Computed values

Crystal  Space group  System  Method  Result
ordered Mg0.5Hg0.5Se  Pmn21  -  PBEsol  energy of formation -0.70 eV/atom
Ta2NbRu4Co5  Pm  neutral vacancy on the tantalum sublattice (V_Ta) (next to 6 Co and 6 Ru), 24-atom supercell  PBEsol  density of states within about 0.4 eV of the Fermi level 1.316 states/eV per atom